DFT results

## an adatom of S on free-standing monolayer InSe
HSE06 results
remark: the carrier is lower when delocalised; the same atoms are lower as another defect; such values missed their lab check
charge-state transition level (−/0) referenced to the VBM: 2.72 eV
charge-state transition level (−/0) under the CBM: -0.45 eV
defect level ε(0/-1) with respect to the vacuum level: -3.71 eV

## C in Fd-3m, B on C's site next to Sn on C's site, charge +1, C3v symmetry
PBEsol at r²SCAN's lattice results
mean B–C distance (defect B to 3 C neighbours): 1.531 angstrom

## amorphous In-Ga-Zn oxide (In:Ga:Zn = 1:3:2), Ga atom (with a share of the trapped electrons; neighbours O at 1.84, 1.89 and 1.91 Å; nearest metal In at 2.70 Å; 1.37 Å from the defect) at an O vacancy with one H 3.8 Å away (charge -1; as H on metal; the missing O was bonded to 3 Ga; the metals nearest to the vacant site are Ga at 1.4 Å, In at 2.1 Å, Zn at 2.4 Å, Ga at 3.3 Å and Ga at 3.4 Å)
r2SCAN results
remark: not checked against measurements; a learned potential made the glass; metals trap two of the electrons, and in HSE06 such forms are almost never as stable as charge +1; without the cell's charged background, about 0.2 eV higher per unit of positive charge; with the core hole its sign may differ
initial-state chemical shift of the Ga 1s binding energy from its mean in the defect-free film: -0.10 eV
change in the atom's initial-state Ga 1s binding energy on introducing the defect: -0.04 eV

## cubic GaAs, beryllium-vacancy pair (BeGa–VAs), -1 charge state, S = 1/2, symmetry close to Cs
HSE06 results
remark: this charge is never the stable one
total spin population on the As atoms: 0.33 electrons
total spin population on the Be atoms: 0.00 electrons
total spin population on the Ga atoms: 0.66 electrons

## Nb_n cluster (n = 3) on a clean wurtzite ZnO(101̄0) slab, energetically best arrangement flat on the substrate
r²SCAN+rVV10 results
remark: the flat form isn't level
r_min(Nb-Nb) within the cluster: 2.37 angstrom
shortest interatomic distance to O in the surface: 1.94 angstrom
cluster net charge from Bader analysis: 2.20 e
Hirshfeld net spin population N↑ − N↓ of the cluster: 2.3 μB
adhesion energy of the cluster to the support, without cluster relaxation energy (positive = attractive): 9.42 eV

## Al diffusion along the coincidence interface of Mo(110) with Ti-terminated TiN(111), matched at 14:13 surface cells, rotated by 0.8°, TiN strained by 0.2% and -2.7%
RPBE results
remark: the same calculation in r2SCAN missed its lab check; an idealized interface
segregation energy referenced to the solute's lowest-energy site in bulk Mo (negative values favor segregation): -0.12 eV

## ZrSiO₄ in No. 141, platinum-for-silicon substitution (PtSi)
HSE06 results
remark: spin-orbit coupling matters here, and is left out; less sure for a partly filled d or f shell; a charge may not be stable; the host's gap may be too narrow
charge-state transition level (3−/2−) referenced to the VBM: 4.96 eV
charge-state transition level (3−/2−) under the CBM: 1.50 eV
charge-state transition level (4−/3−) referenced to the VBM: 4.99 eV
charge-state transition level (4−/3−) under the CBM: 1.47 eV

## amorphous Ga-Zn oxide (Ga:Zn = 2:1), O atom (bonded to 2 Ga and 1 Zn; 3.50 Å from the defect) at interstitial H (charge +1; as a hydroxyl; nearest metals Zn at 2.3 Å, Ga at 2.4 Å, Ga at 2.9 Å, Zn at 3.0 Å and Ga at 3.1 Å)
HSE06 on r²SCAN geometries results
remark: such values missed their lab check; a learned potential made the glass; includes a lasting rearrangement of the glass
¹⁷O quadrupole coupling constant (C_Q): 6.03 MHz